Simulation summary

r2SCAN gives interstitial H near the interface of amorphous Hf0.5Zr0.5O2 on amorphous SiO2 (4.5 Å into the amorphous Hf0.5Zr0.5O2 from interface 1, bonded to 1 O at charge +2, bonded to 1 Hf + 1 Zr at charge -2) (remark: one site in one model; one charge is only metastable; the glass itself may hold the carrier; its depth differs with its charge; the same calculation in HSE06 missed its lab check) an Et − Ev (-1/-2), a-Hf₀.₅Zr₀.₅O₂ of 4.39 eV.